DFT results

crystal	symmetry	case	theory	remark	result	expt.
TaW$_{3}$Mo$_{4}$Ru$_{4}$Pt$_{4}$	Immm	-3% biaxial strain in the (001) plane	r²SCAN	-	maximum first-shell W–neighbour separation r$_{max}$ 2.778 angstrom; strain along the (001) plane normal 2.771 %	-
RbErS$_{2}$	R$\bar{3}$m	at 2 GPa	B3LYP	-	maximum spin magnetic moment on a single atom 2.888 Bohr magnetons	-
Li4In2Al2Se3S5	P1	-0.5% biaxial strain in the (100) plane	r²SCAN	-	conduction-band effective mass 0.36 m₀	-
MoPtGa	Cmmm	+1% uniaxial strain along [100]	HISS+SOC	-	density of electronic states g(E) within roughly 0.2 eV on either side of the Fermi level 0.400 states/eV per atom	-
Cs$_{2}$InBr$_{5}$	P4/mmm	-	r²SCAN	-	average volume per atom 41.6 Å³/atom	-
AuSbS2	Pnma	-	evGW@r²SCAN	-	calculated energy band gap 1.26 eV	-
Mg$_{2}$Ge$_{5}$ZnO$_{8}$	P4mm	at 0.5 GPa	r²SCAN+rVV10	-	median energy of optical transitions 5.602 eV	-
Cu4ReTe3Se	Cm	-	PBEsol	-	ρ 7.802 g/cm³; mean nearest-neighbor separation 2.434 angstrom; cell length a 7.867 angstrom; lattice parameter b 7.985 angstrom; unit-cell edge length c 7.213 angstrom; angle β between the conventional lattice vectors a and c 122.0 degrees	-
Fe$_{2}$Pt	P$\bar{3}$m1	at 10 GPa	HSE06	-	density of electronic states g(E) within roughly 0.2 eV on either side of the Fermi level 0.378 states/eV per atom; spin polarisation of the electronic states near the Fermi level -38.42 %; maximum spin magnetic moment on a single atom 3.429 Bohr magnetons	-
AuCu$_{3}$Sn$_{4}$	C2/m	-	PET-MAD-S 1.6 (machine-learned potential)	-	incompressibility 84 GPa	-
ordered W$_{0.5}$Mo$_{0.5}$Se$_{3}$	P3m1	-	PET-OMAD-S (machine-learned potential)	-	lowest ω$_{opt}$(Γ) (< 0 if imaginary) -45.97 1/cm	-
Zn$_{6}$S$_{3}$Se$_{2}$Te	R3m	+4.5% shear strain between [0001] and [1-100]	Stillinger-Weber (force field)	-	strain energy E$_{s}$ 4.117 meV per atom; shearing stress 1.306 GPa	-
Co$_{5}$NiTe$_{8}$	F$\bar{4}$3m	-	MACE-MPA-0 (machine-learned potential)	without LO-TO splitting	highest optical phonon frequency at Γ 238 1/cm	-
Fe4AlSi3	P4/mmm	-	WC	-	density of electronic states g(E) within roughly 0.2 eV on either side of the Fermi level 0.437 states/eV per atom	-
MnGe$_{4}$	Fmmm	-	r²SCAN	-	heat of formation 0.14 eV/atom	-
Ti$_{4}$Ge$_{2}$SnPb	P2/m	-	LDA	-	density of electronic states g(E) within roughly 0.2 eV on either side of the Fermi level 0.641 states/eV per atom	-
Cu$_{12}$Zn$_{3}$Sn	P4/mmm	-	PET-OMAD-S (machine-learned potential)	without LO-TO splitting	highest optical phonon frequency at Γ 230 1/cm	-
MnSe	Cmcm	-	PBEsol	not the ground state; doubtful: it relaxed to a cell whose proportions differ from the given one's by over 8%	density of electronic states g(E) within roughly 0.4 eV on either side of the Fermi level 0.769 states/eV per atom; spin polarisation of the electronic states near the Fermi level -9.33 %; maximum spin magnetic moment on a single atom 3.622 Bohr magnetons	-
Ge3Si3N8	R3	+1.5% uniaxial strain along [0001]	PBEsol	-	average volume per atom 10.6 Å³/atom	-
Ni$_{2}$AuCuSn$_{4}$	P$\bar{3}$m1	-	PBEsol	-	density of electronic states g(E) within roughly 0.2 eV on either side of the Fermi level 0.425 states/eV per atom; G$_{VRH}$ 44.62 GPa; modulus of elasticity (Hill average) 118.2 GPa; C11 156.5 GPa; C12 95.18 GPa; C13 81.44 GPa	-
trigonal B2BaBe2F2O6Zn	P-3, no. 147	under an applied pressure of 8 GPa	SevenNet-l3i5 (machine-learned potential)	-	average volume per atom 9.7 Å³/atom	-
B$_{2}$Al$_{2}$NP$_{3}$	P3m1	+1% uniaxial strain along [11-20], other dimensions held	AM05	-	density of electronic states g(E) within roughly 0.2 eV on either side of the Fermi level 0.070 states/eV per atom	-
Fe3Al	Fm-3m	+1.5% uniaxial strain along [110], other dimensions held	HSE06	-	calculated energy band gap 0.00 eV	unstrained Fe3Al (Fm-3m): band gap = 0 eV (metallic, no gap)
ZrSeTe	Cm	-	r²SCAN+D3(BJ)	-	heat of formation -1.31 eV/atom	-
LaYSc$_{2}$O$_{6}$	P4/mmm	-	mBEEF	-	average volume per atom 13.1 Å³/atom	-
Cr2Te2BrI	Pmm2	spins alternating (010) planes	r²SCAN+rVV10	-	net spin moment 0.01 μ_B/atom	-
ordered Na$_{0.5}$Li$_{0.5}$ScS$_{2}$	P3m1	-	MN15-L	-	m$_{h}$* (harmonic average over directions) 0.592 m₀	-
C$_{10}$H$_{5}$ClO$_{3}$	P$\bar{1}$	at 6 GPa	HSE06+D3(BJ)	doubtful	m$_{h}$* (harmonic average over directions) 6.479 m₀	-
LuYAsSb	R3m	-	MACE-MPA-0 (machine-learned potential)	-	incompressibility 69 GPa	-
HgMgTe2	P63mc	-	PET-OMAD-S (machine-learned potential)	without LO-TO splitting	highest optical phonon frequency at Γ 257 1/cm	-
Ni3B2	P4/mbm	at 6 GPa	HSE06	-	calculated energy band gap 0.00 eV	-
TaNiGe	P4/nmm	-	SevenNet-0 (machine-learned potential)	-	lowest ω$_{opt}$(Γ) (< 0 if imaginary) 59.73 1/cm	-